MACE-MPA-0 (machine-learned potential) gives fluorite-type NiSi2 a shear modulus (Hill average) of 49.87 GPa, a Young's modulus (Hill average) of 135.8 GPa, an elastic constant C11 of 219.6 GPa, an elastic constant C12 of 135.8 GPa and an elastic constant C44 of 55.99 GPa.
PET-OMat-S (machine-learned potential) gives MnCd3 in P4/mmm (remark: doubtful: it relaxed to a cell whose proportions differ from the given one's by over 8%) a shear modulus (Hill average) of 27.65 GPa, a Young's modulus (Hill average) of 69.50 GPa, an elastic constant C11 of 60.47 GPa, an elastic constant C12 of 41.57 GPa, an elastic constant C13 of 40.92 GPa and an elastic constant C33 of 61.11 GPa.
SevenNet-l3i5 (machine-learned potential) predicts that NbSe2F in P4/mmm has a shear modulus (Hill average) of 22.84 GPa, a Young's modulus (Hill average) of 62.22 GPa, an energy relative to the Amm2 structure of 29.57 meV/atom, a Poisson's ratio (Hill average) of 0.362, a longitudinal speed of sound in a polycrystal of 4.991 km/s and a transverse speed of sound in a polycrystal of 2.319 km/s.
SevenNet-0 (machine-learned potential) predicts that RuCo2NiSi8 in Cm (remark: doubtful: it relaxed to a cell whose proportions differ from the given one's by over 8%) has a shear modulus (Hill average) of 19.05 GPa, a Young's modulus (Hill average) of 54.83 GPa, a Poisson's ratio (Hill average) of 0.439, a longitudinal speed of sound in a polycrystal of 5.797 km/s, a transverse speed of sound in a polycrystal of 1.915 km/s and an elastic Debye temperature of 273.3 K.
PET-OMat-S (machine-learned potential) gives PtCoSi2 in Pmn21 a shear modulus (Hill average) of 81.15 GPa, a Young's modulus (Hill average) of 211.9 GPa, a Poisson's ratio (Hill average) of 0.306, a longitudinal speed of sound in a polycrystal of 5.536 km/s, a transverse speed of sound in a polycrystal of 2.928 km/s and an elastic Debye temperature of 408.2 K.
MACE-MPA-0 (machine-learned potential) gives Sr3Hf2NbO9 in P4/mmm a shear modulus (Hill average) of 88.98 GPa, a Young's modulus (Hill average) of 226.2 GPa, an elastic constant C11 of 335.8 GPa, an elastic constant C12 of 75.84 GPa, an elastic constant C13 of 80.77 GPa and an elastic constant C33 of 334.1 GPa.
MACE-MPA-0 (machine-learned potential) gives AuNi2 in Immm a shear modulus (Hill average) of 50.94 GPa, a Young's modulus (Hill average) of 138.0 GPa, a Poisson's ratio (Hill average) of 0.355, a longitudinal speed of sound in a polycrystal of 4.162 km/s, a transverse speed of sound in a polycrystal of 1.975 km/s and an elastic Debye temperature of 279.1 K.
SevenNet-l3i5 (machine-learned potential) predicts that LiAlFe4Se8 in F-43m has a shear modulus (Hill average) of 15.22 GPa, a Young's modulus (Hill average) of 42.63 GPa, an elastic constant C11 of 88.70 GPa, an elastic constant C12 of 62.85 GPa and an elastic constant C44 of 16.97 GPa.